Simulation summary

crystal & system & theory & remark & result \\
\hline
amorphous In-Ga oxide (In:Ga = 1:5) & O atom (bonded to 1 In and 2 Ga at 1.83 to 2.12 Å) (the higher in coupling of 2 such), defect-free, quenched sample 7 & r²SCAN with semicore states & such values missed their lab check; a learned potential made the glass & ¹⁷O quadrupole coupling constant (C_Q) 5.39 MHz \\
amorphous gallium zinc oxide with an atomic Ga:Zn ratio of 1:1 & O atom (neighbours Ga at 1.81 Å (which has 4 O), Zn at 1.93 Å (4 O), Zn at 1.98 Å (5 O); 3.11 Å from the defect) at an O vacancy holding one H (charge -1; as H on metal; the missing O was bonded to 2 Ga and 1 Zn; nearest metals Zn at 1.7 Å, Ga at 1.9 Å, Zn at 2.5 Å, Zn at 3.0 Å and Ga at 3.1 Å) & HSE06 on r²SCAN geometries & such values missed their lab check; a learned potential made the glass; metals trap two of the electrons; includes a lasting rearrangement of the glass & ¹⁷O quadrupole coupling constant (C_Q) 4.37 MHz; EFG asymmetry parameter η 0.45 \\
amorphous In-Zn oxide (In:Zn = 1:5) & O atom (bonded to 1 In and 2 Zn at 1.95 to 2.06 Å), defect-free, quenched sample 4 & LAK on r²SCAN geometries & such values missed their lab check; a learned potential made the glass & ¹⁷O quadrupole coupling constant (C_Q) -3.06 MHz \\
amorphous gallium zinc oxide with an atomic Ga:Zn ratio of 1:2 & O atom (bonded to 2 Ga and 1 Zn at 1.88 to 1.94 Å), sample 4, generated by quenching, no defect introduced & r²SCAN with semicore states & such values missed their lab check; a learned potential made the glass & ¹⁷O quadrupole coupling constant (C_Q) 5.36 MHz \\
amorphous indium gallium oxide with an atomic In:Ga ratio of 1:2 & O atom (bonded to 2 In and 2 Ga at 1.90 to 2.36 Å), sample 6, generated by quenching, no defect introduced & LAK on r²SCAN geometries & such values missed their lab check; a learned potential made the glass & ¹⁷O quadrupole coupling constant (C_Q) 1.91 MHz \\
amorphous In-Ga-Zn-O (In:Ga:Zn = 1:4:1) & O atom (bonded to 2 In and 2 Ga; 2.81 Å from the defect) at an O vacancy holding one H (charge -1; as H on metal; the missing O was bonded to 1 In, 2 Ga and 1 Zn; nearest metals Zn at 2.1 Å, In at 2.2 Å, Ga at 2.2 Å, Ga at 2.8 Å and Zn at 3.1 Å) & r2SCAN meta-GGA & such values missed their lab check; a learned potential made the glass; it may ionize in a larger cell; metals trap two of the electrons, and in HSE06 such forms are almost never as stable as charge +1 & ¹⁷O quadrupole coupling constant (C_Q) -2.33 MHz; EFG asymmetry parameter η 0.75 \\
Ga2O3 with an amorphous structure & O atom (bonded to 3 Ga; 3.68 Å from the defect) at an O vacancy with one H 3.0 Å away (charge -1; as H on metal; the missing O was bonded to 3 Ga; the metals nearest to the vacant site are Ga at 1.0 Å, Ga at 1.8 Å, Ga at 2.5 Å, Ga at 3.0 Å and Ga at 3.2 Å) & LAK on r²SCAN geometries & such values missed their lab check; a learned potential made the glass; metals trap two of the electrons; includes a lasting rearrangement of the glass; the sign means little, as η is near 1 & ¹⁷O quadrupole coupling constant (C_Q) -3.95 MHz \\
amorphous gallium zinc oxide with an atomic Ga:Zn ratio of 5:1 & O atom (bonded to 2 Ga and 1 Zn; 2.95 Å from the defect) at an O vacancy (charge +2; the missing O was bonded to 3 Ga; nearest metals Ga at 1.9 Å, Ga at 2.8 Å, Ga at 2.9 Å, Ga at 3.1 Å and Ga at 3.6 Å) & HSE06 on r²SCAN geometries & such values missed their lab check; a learned potential made the glass; includes a lasting rearrangement of the glass & ¹⁷O quadrupole coupling constant (C_Q) 4.52 MHz \\
amorphous indium gallium oxide with an atomic In:Ga ratio of 2:1 & O atom (bonded to 2 In and 1 Ga; to 3 In and 1 Ga without the defect; 2.85 Å from the defect) at an O vacancy holding one H (charge +1; as H on metal; the missing O was bonded to 1 In and 2 Ga; nearest metals Ga at 1.9 Å, Ga at 2.5 Å, In at 2.6 Å, In at 2.9 Å and Ga at 3.6 Å) & LAK on r²SCAN geometries & such values missed their lab check; a learned potential made the glass & ¹⁷O quadrupole coupling constant (C_Q) 4.42 MHz \\
amorphous indium zinc oxide with an atomic In:Zn ratio of 5:1 & O atom (bonded to 2 In and 1 Zn; 2.66 Å from the defect) at an O vacancy holding two H (charge 0; as two H on metals; the missing O was bonded to 3 In; nearest metals In at 2.0 Å, In at 2.3 Å, In at 2.5 Å, Zn at 2.9 Å and In at 3.4 Å) & r2SCAN meta-GGA & such values missed their lab check; a learned potential made the glass & ¹⁷O quadrupole coupling constant (C_Q) 4.86 MHz; EFG asymmetry parameter η 0.45 \\
amorphous In-Ga-Zn-O (In:Ga:Zn = 2:1:3) & O atom (bonded to 1 In and 2 Zn; 3.20 Å from the defect) at an O vacancy holding one H (charge -1; as H on metal; the missing O was bonded to 1 Ga and 3 Zn; nearest metals Ga at 1.8 Å, Zn at 1.9 Å, Zn at 2.5 Å, Zn at 2.9 Å and Zn at 3.3 Å) & LAK on r²SCAN geometries & such values missed their lab check; a learned potential made the glass; it may ionize in a larger cell; metals trap two of the electrons, and in HSE06 such forms are almost never as stable as charge +1 & ¹⁷O quadrupole coupling constant (C_Q) 5.15 MHz \\
amorphous In-Ga-Zn-O (In:Ga:Zn = 2:3:1) & O atom (bonded to 1 In and 2 Ga; 2.81 Å from the defect) at an O vacancy holding two H (charge 0; as two H on metals; the missing O was bonded to 1 In and 2 Ga; nearest metals Ga at 1.8 Å, In at 2.2 Å, Ga at 2.4 Å, Ga at 3.4 Å and Ga at 3.8 Å) & HSE06 on r²SCAN geometries & such values missed their lab check; a learned potential made the glass & ¹⁷O quadrupole coupling constant (C_Q) 5.38 MHz \\